First-principles data

At the DFT-PBEsol level, tetragonal Pb2LuAsO6 [P4/mmm] shows a cell volume per atom of 13.4 A^3/atom. At the DFT-PBEsol level, monoclinic HfZrSiPd [Pm] shows a computed electronic band gap of 0.00 eV. At the PBE+D3(BJ) level, rhombohedral Al2MgS2Se2 [R-3m] ((0001) plane strained biaxially by -2.4%) shows an out-of-plane strain normal to (0001) of 1.183 %. At the PBE+D3(BJ) level, Sb2STe2 [P3m1] (-1.2% biaxial strain in the (0001) plane) shows a cell parameter a of 4.092 Å, a cell parameter along the c axis of 29.11 Å, a D_calc of 6.263 g/cm³, a mean nearest-neighbor separation of 2.907 Å, a min. Te–1NN distance of 2.954 Å and a maximum first-shell bond length around tellurium of 3.155 Å. At the r²SCAN+SOC level, ThTc2Si2 [I4/mmm] (-0.8% biaxial strain in the (001) plane) shows an average DOS within approximately ±0.2 eV of the Fermi level of 0.902 states/eV per atom, a strain energy of 0.917 meV/atom and a mean biaxial stress (tension positive) of -0.810 GPa. At the LAK level, monoclinic ordered SnSe1.25S0.75 [Cm] ((010) plane strained biaxially by -1%) shows a computed Eg (direct) of 1.054 eV. Experiment gives ZrS2 (P-3m1) a density of 3.81 g/cm³. At the DFT-PBE level, tetragonal zirconium(IV) sulfide [P42/nmc] shows a D_calc of 4.130 g/cm³, a mean nearest-neighbor separation of 2.555 Å, a cell parameter a of 4.417 Å, a cell parameter along the c axis of 6.403 Å and a mean bond length between the S site and its 2 nearest neighbours of 2.555 Å. At the PET-MAD-S 1.6 (machine-learned potential) level, rhombohedral ordered In0.5Al0.5Te [R-3m] shows a Hill-averaged shear modulus GH of 21.68 GPa, a Young's modulus E in the Hill approximation of 55.09 GPa, a C11 of 76.92 GPa, a C12 of 28.21 GPa, a C13 of 27.08 GPa and a C33 of 49.51 GPa.